Calculated properties

## gaseous Fe(iPr-amd)2, name: bis(N,N'-diisopropylacetamidinato)iron
G0W0@ωB97X-D3(BJ)//ωB97X-D3(BJ) results
remark: not checked against measurements
ionization energy of occupied level 43, counted from the highest, degenerate levels grouped: 22.0 eV
ionization energy of occupied level 44, counted from the highest, degenerate levels grouped: 23.1 eV
ionization energy of occupied level 45, counted from the highest, degenerate levels grouped: 23.1 eV
ionization energy of occupied level 46, counted from the highest, degenerate levels grouped: 24.6 eV
ionization energy of occupied level 47, counted from the highest, degenerate levels grouped: 26.4 eV
ionization energy of occupied level 48, counted from the highest, degenerate levels grouped: 28.5 eV

## single O₂ molecule in an interstitial position in amorphous 1:2 In-Zn oxide, at a site beside a void where it rests at charge 0 as a triplet O2 molecule, with O bonded to Zn at 2.44 Å, and O bonded to Zn at 2.21 Å, Zn at 2.38 Å, Fermi level at the conduction band minimum, against O2 gas
HSE06 results
remark: a learned potential made the glass; not checked against measurements, and a related check on crystals missed; without dispersion; one site in one model
ΔE_f (charge -1): 0.53 eV
ΔE_f (charge -2): 0.55 eV

## MoO2Br2 adsorbed on Mo(321) precovered with 7.2 CO per nm², 1.11 nm² cell
r2SCAN+rVV10//rev-vdW-DF2 results
remark: the same calculation in rev-vdW-DF2 missed its lab check on clean surfaces; the layer rearranges into a higher form than its reference, and a lower one may exist; it may split as it lands; an adsorbed state may be short-lived
adsorption energy relative to that on the clean surface (positive = destabilized): 2.28 eV

## reaction cyclo[C(CH)CCCHCH]* → cyclo[CCCCHCH]* + CH* on Al-terminated D023-ZrAl3(110)
harmonic transition-state theory on RPBE//rev-vdW-DF2 results
lg(k_fwd/s⁻¹) at 200 °C: -5.8
lg(k_fwd/s⁻¹) at 300 °C: -2.5
lg(k_fwd/s⁻¹) at 400 °C: -0.1
log10 k_b (s⁻¹ per site, unit coverages) at 300 °C: 1.6

## amorphous Ga-Zn oxide (Ga:Zn = 2:1), Ga atom (bonded to 4 O; 3.76 Å from the defect) at an O vacancy holding two H (charge 0; as two H on metals; the missing O was bonded to 2 Ga and 2 Zn; nearest metals Ga at 2.2 Å, Ga at 2.4 Å, Zn at 2.5 Å, Zn at 2.6 Å and Ga at 3.6 Å)
HSE06 on r2SCAN geometries results
remark: such values missed their lab check; a learned potential made the glass
gallium-71 quadrupolar coupling C_Q: 13.0 MHz

## CoSi (P213), P trapped at a vacancy of Co
r2SCAN+rVV10 on rescaled r2SCAN geometries results
remark: not checked against measurements
log10 of the vacancy-to-host-atom ratio at which half of the phosphorus is trapped at 100 °C: -47.2
log10 of the vacancy-to-host-atom ratio at which half of the phosphorus is trapped at 400 °C: -26.1
log10 of the vacancy-to-host-atom ratio at which half of the phosphorus is trapped at 800 °C: -16.4

## ZrCl₄ + CH₃C(O)OH → Zr(CH₃C(O)O)Cl₃ + HCl (protonolysis, gas phase)
r2SCAN-D4//ωB97X-D3(BJ) results
remark: the same calculation in ωB97M-V missed its lab check on activation energies
ΔH‡ (298 K, singlet path, vs. separated reactants): -7.9 kJ/mol

## amorphous Ga-Zn-O with Ga:Zn = 5:1, O atom (bonded to 2 Ga and 1 Zn at 1.82 to 2.28 Å), defect-free, quenched sample 5
r²SCAN results
remark: such values missed their lab check; a learned potential made the glass
¹⁷O quadrupolar coupling constant C_Q: 4.94 MHz
asymmetry parameter of the nuclear quadrupole interaction: 0.61

## titanium disilicide (TiSi₂) (No. 70), unsupported (111) film with a thickness of 1.24 nm, made, with a the shortest axis and c the longest, 20 atomic layers, both faces Si-terminated and cut 0.28 Å above the next Si layer, with 4.4 N atoms/nm² adsorbed in an ordered layer on the top face, 300 K, current along [10-1]
RPBE on rescaled r2SCAN geometries results
remark: not checked against measurements; for the clean film: partly reconstructed from the ideal cut
ballistic conductance ratio G/G_clean (same crystallographic direction): 0.913

## Si dangling bond (backed by two Si and one Ge) with added OH near the interface of SiO2 on Si0.5Ge0.5(001) strained to Si, 0.8 Å into the Si0.5Ge0.5 from interface 2
HSE06 results
remark: one site in one model; the site was built around H, so may be tight; a lower structure may be missing; its depth differs with its charge; not checked against measurements
passivation ΔE referenced to molecular O₂ and H₂, midgap Fermi level of Si₀.₅Ge₀.₅, negative if exothermic: -4.05 eV
passivation reaction energy (negative if exothermic) from H₂O, releasing 1/2 H₂, Fermi level at mid-gap of Si₀.₅Ge₀.₅: -1.43 eV

## 4H-silicon carbide, P(Si)-v(Si) pair, on the hexagonal site of Si and the quasi-cubic site of Si, net spin 3 μB at charge 0 and 2 μB at charge -1, in a metastable form at charge 0
HSE06 + one-dimensional multiphonon theory results
remark: other routes probably dominate; such values missed their lab check badly, and real capture can be far faster
hole-capture cross section of the -1 charge state at 300 K, direct multiphonon process: 1e-21 cm²
hole-capture cross section of the -1 charge state at 150 K, direct multiphonon process: 1e-21 cm²
hole-capture cross section of the -1 charge state at 450 K, direct multiphonon process: 2.1e-21 cm²
hole trapping coefficient at 300 K via direct multiphonon emission, trap charge state -1 prior to capture: 9.3e-15 cm³/s
E_a of the hole-capture cross-section σ_p(T) around 300 K (initial charge state q = -1): 0.03 eV

## Zn/Ge co-doped rocksalt GaN with 12.5% Zn and 12.5% Ge on the cation sites, stress-free, one quasi-random Ga36Zn6Ge6N48 cell
LDA results
remark: the same calculation in r2SCAN+rVV10 missed its lab check
ΔE relative to wurtzite: 795.5 meV per formula unit

## zinc-blende boron phosphide, point defect W(B), neutral, 1 unpaired electron, 1e20 defects/cm³
HSE06 (partly with r2SCAN force constants) + T-matrix and Boltzmann transport results
remark: the same calculation in r2SCAN missed its lab check; leaves out scattering by the defect's spin or reorientation; rough, as its electronic state depends on the k-points; the force constants are rough
average phonon-defect scattering rate at 1.5 THz due to force-constant changes only: 0.22 ns⁻¹
average phonon-defect scattering rate at 2 THz due to force-constant changes only: 0.70 ns⁻¹
average phonon-defect scattering rate at 3 THz due to force-constant changes only: 3.6 ns⁻¹
average phonon-defect scattering rate at 4 THz due to force-constant changes only: 12 ns⁻¹
average phonon-defect scattering rate at 6 THz due to force-constant changes only: 150 ns⁻¹
average phonon-defect scattering rate at 8 THz due to force-constant changes only: 190 ns⁻¹

## cleavage of the Si–Ge bond by aqueous F⁻ in the Si(SiH₃)₂(OH)-GeH₃ cluster model of SiGe, 3 further explicit waters, etchant at 1 mol/L, associative path
ωB97M-V/C-PCM//B3LYP-D4 results
remark: this method missed its lab check; the change with temperature is unreliable; a lower path may exist; ωB97M-V's barriers for Ge and SiGe are far above those from measured etch rates
log10 of the Eyring rate constant per bond (s⁻¹) at 80 °C and 1 M etchant: 5.6

## amorphous InGaZnO_x (In/Ga/Zn molar ratio 2/1/2), In atom (bonded to 7 O at 2.13 to 2.58 Å), defect-free, quenched sample 5
r²SCAN results
remark: such values missed their lab check, which had only other elements; a learned potential made the glass
¹¹⁵In NQCC (C_Q): -96 MHz
asymmetry parameter of the nuclear quadrupole interaction: 0.83

## wurtzite AlN (P63mc), Hf on Al's site next to a vacancy of N, charge -2
r²SCAN results
remark: the vacancy's electrons may be shared out unevenly
2-atom average of the N net atomic charge (Bader) at 3.3 Å from the defect center: -2.42 e
2-atom average of the N net atomic charge (Bader) at 3.4 Å from the defect center: -2.43 e
2-atom average of the N net atomic charge (Bader) at 3.6 Å from the defect center: -2.42 e
2-atom average of the N net atomic charge (Bader) at 3.8 Å from the defect center: -2.40 e

## Ta on the Si site at the Σ11 (113)[1-10] symmetric tilt grain boundary in fluorite NiSi₂, one solute atom per 0.72 nm²
RPBE results
remark: not checked against measurements
segregation energy from its most stable form, off the lattice sites beside an empty Si site, in bulk NiSi2 (negative if bound) (most stable site): -1.32 eV

## near-interface Si vacancy bearing 2 H atoms in the Si₂N₂O/Si(001) stack, 3.5 Å into the Si from interface 1
HSE06 results
remark: one site in one model; this method missed its lab check
one third of the trace of the 29Si hyperfine tensor A, atom with the most spin, charge state -1: -409.9 MHz

## InGaZnO4 (R3m) with Ta on 4% of the In sites (4.9×10²⁰ cm⁻³), crystal with Ga and Zn in separate layers, periodic array of neutral dopants, at the undoped r2SCAN lattice, no spin-orbit coupling
LAK on r2SCAN geometries results
remark: not checked against measurements
band velocity at E_F normalised to the undoped value after correction for band folding by the dopant array: 0.80
Bloch character of the unfolded band at the Fermi energy: 82 %
Ta character of the band at the Fermi surface: 11 %
pre-doping band weight on the replaced atom at E_F: 1.2 %

## hydroxylated (101) face of α-cristobalite (SiO₂) bearing 4.9 Q³ silanols per nm², etch step (*CH2)(*O)2SiF + CH3F(g) → (*CH2)(*O)SiF2 + *OCH3 (CH3F breaking the Si-O back bond; CH2 in place of one of the site's O neighbours), 1.63 nm² cell
HSE06-D3(BJ)//r2SCAN+rVV10 with a ωB97M-V cluster correction results
remark: r2SCAN+rVV10 missed its lab check on barriers; a lower path may exist
E(TS) − E(adsorbed reactants): 3.50 eV
barrier height relative to the separated reactants: 3.11 eV
ΔE‡_rev: 2.23 eV

## reaction Ru(Me-amd)2(CO)2* → Ru(CH3NC(CH3)NCH2)(Me-amd)(CO)2* + H* on Ru(0001) precovered with 1.9 Me-amd per nm², 1.59 nm² cell, Me-amd: N,N'-dimethylacetamidinate
harmonic transition-state theory on rev-vdW-DF2 results
remark: this method missed its lab check on clean surfaces' barriers; may be too fast, as any rise to the separated fragments isn't counted
lg(k_fwd/s⁻¹) at 200 °C: 9.7
lg(k_fwd/s⁻¹) at 300 °C: 10.3
lg(k_fwd/s⁻¹) at 400 °C: 10.7
log10 of the reactive sticking probability at 300 °C, assuming no blocking by the layer: 0.0

## ZrCl4 adsorbed on Ge(111), with one H on each top Ge atom, coverage 0.80 per nm², intact
r2SCAN+rVV10 results
shortest Zr-H bond length between adsorbate and surface: 2.38 Å
largest change in Zr-Cl bond length on adsorption: 0.017 Å

## B1 magnesium oxide, point defect Hg(Mg), charge -1, spin 1/2, about Oh symmetry, nucleus: Mg with 6 O at 2.08 to 2.10 Å, 5.95 Å from the atom with the most spin, mean of 12 alike
PBEsol on HSE06 geometries results
remark: the isotropic part lacks core polarization
²⁵Mg Fermi contact term a_iso: -1.71 MHz
²⁵Mg axial hyperfine parameter b (A∥ = a + 2b): -0.02 MHz

## amorphous Al₂O₃ with 7.2 OH groups/nm², C atom (in C11H24N3Zr; bonded to H, 2 C and Zr; one of 5 alike) of reacted ZrCp(NMe2)3 (turned into C11H24N3Zr (with H from the slab, on O)), coverage 0.45 per nm²
r2SCAN on r2SCAN+rVV10 geometries results
remark: one small patch, and a learned potential made the glass; the surface is metastable, as it has a lower form; other products may be lower
ground-state Bader charge of C: -0.10 e
C Bader charge (core-hole state, incl. hole charge): -1.28 e
adsorbate's uptake of Bader electrons in response to core ionisation (overstates the charge transfer): 0.08